formula; space group; method; Al 3p orbital occupancy per atom; aluminum 3p band centre (filled states only, Fermi level at zero) [eV]
Zn2GaAl8; C2/m, #12; r2SCAN; 2.2; -4.56